crystal	symmetry	case	functional	remark	result
(100) TiO2/SnO2 SL (anatase)	-	3 and 1 cation planes in turn, stress-free, space group Pmma	r2SCAN+rVV10	not checked against measurements	effective coordination number of Sn 5.9; largest Sn displacement magnitude u_max from ideal positions 0.07 Å; largest O displacement magnitude u_max from ideal positions 0.12 Å
a regular Al-O bond near the interface of Al2O3 on GaN(0001)	-	1.1 Å into the amorphous Al2O3 from interface 2, the N face, (000-1), of GaN against Al2O3, total charge 0, reaction: among the atoms of Al-O + HF, a step that breaks Al-O and O-H and forms Al-O and O-H	r2SCAN + transition-state theory with a kT/h prefactor	one path at one site in one model; a more direct path may be much lower; more than one step, with one saddle converged; not checked against measurements	lg(k_f/s⁻¹), ZPE-corrected, at 125 °C -16.2; lg(k_f/s⁻¹), ZPE-corrected, at 400 °C -4.1; log10(k_rev/s⁻¹) with zero-point energy correction at 125 °C -11.4; log10(k_rev/s⁻¹) with zero-point energy correction at 400 °C -1.3
zirconium carbide	Fm-3m	Ge diffusing by the vacancy mechanism, substitutional on the Zr site, paired with V_Zr	DFT-r2SCAN	not checked against measurements	impurity–vacancy binding energy (positive if attractive) 2.69 eV
tungsten	Im-3m	freestanding 1.12 nm (110) film, thickness: 5 atomic layers, top-side adsorbate: ordered Cl at 7 atoms/nm², temperature: 300 K, transport direction: [001]	RPBE on rescaled r2SCAN geometries	not checked against measurements; the adsorbed atoms are so close that they probably repel and overlap	ballistic conductance per unit width at E − E_F = -0.2 eV 12.1 G₀/nm; ballistic conductance per unit width at E − E_F = -0.1 eV 11.9 G₀/nm; ballistic conductance per unit width at E − E_F = +0.1 eV 12.1 G₀/nm; ballistic conductance per unit width at E − E_F = +0.2 eV 14.0 G₀/nm
Hf0.5Zr0.5O2:Mg (Pca2₁, 3.12% cation-site substitution, 1.56% of O sites vacant for charge balance)	-	(001) thin film, in-plane biaxial strain +1%, one Zr16Hf15MgO63 quasirandom supercell, homogeneous ferroelectric switching along the Pbcm path in which O²⁻ penetrates the cation planes	r2SCAN+rVV10	-	average volume per cation in the transition-state structure 33.10 Å3; calculated electronic band gap (at the transition state) 3.8 eV
CuAu-ordered GaAlAs2	P-4m2	Pd on Ga's site, an ordered alloy	DFT-HSE06	less sure for a partly filled d or f shell	(0/1+) donor level above the valence band 0.24 eV; (0/1+) donor level below the conduction band 1.60 eV; (1-/0) acceptor level above the valence band 0.67 eV; (1-/0) acceptor level below the conduction band 1.18 eV; (2-/1-) double acceptor level above the valence band 1.36 eV; (2-/1-) double acceptor level below the conduction band 0.49 eV
nickel monoaluminide	Pm-3m	Ca diffusing by the vacancy mechanism, starting from Ca_Ni + V_Ni, lowest-energy pair with Ca moved to the Al site	optB86b-vdW on r2SCAN geometries	not checked against measurements; an upper bound; activation energies built on it missed their lab check	migration barrier in all three dimensions 2.52 eV; highest transition-state energy among the impurity hops, referenced to the ground-state impurity–vacancy complex 0.63 eV
Ta5N6	P63/mcm	substitutional Sc on the Ta site (Sc_Ta), lowest-energy inequivalent site	DFT-r2SCAN	not checked against measurements; the ideal crystal is unstable in this method	Sc impurity formation energy, referenced to bulk Sc and bulk Ta -2.95 eV
the reaction SiH2I2* → SiH2I* + I* on Si-terminated MnP-type RhSi(011) (axes b < a < c) precovered with 4.4 PF3 per nm²	-	1.58 nm² cell	RPBE//rev-vdW-DF2	the reactant is unbound in this method, so this means little	activation energy (E_a) relative to the adsorbed reactant state 2.33 eV
(101) surface of α-cristobalite SiO2 with 4.9 Q³ silanols/nm²	-	band of the O-H stretch of hydrogen-bonded OH bonded to Si (the higher in wavenumber of 2 such; one mode per cell) at the reacting site after the step O-H* + RuCpEt(CO)2 → O-Ru(C5H5)(CO)2* + C2H6, 1.6 nm² per periodic cell	DFT-PBEsol	not checked against measurements; the product may have lower forms	I_IR per cell (E ⊥ surface) 4.3 km/mol
IM2 in NH3-assisted H2O cleavage of the Si–Ge bond of the SiGe model cluster SiH2(OH)–GeH3 in water	-	3 further explicit waters, etchant at 1 mol/L, associative path; at this point: with the bond broken and a new group on the center	B3LYP-D4/C-PCM	-	Si–Ge(leaving group) distance 4.207 Å
a 3-atom Bi cluster on monolayer MoTe2	-	lowest heaped or upright form	r2SCAN+rVV10	-	closest Bi···Bi contact within the cluster 2.81 Å; min. distance to a surface tellurium atom 2.91 Å; overall charge state of the cluster from Bader charge analysis 0.05 e; cluster-projected net spin moment, Hirshfeld scheme 0.6 μ_B; E_adh (vs. isolated cluster at its as-adsorbed geometry, positive if bound) 0.80 eV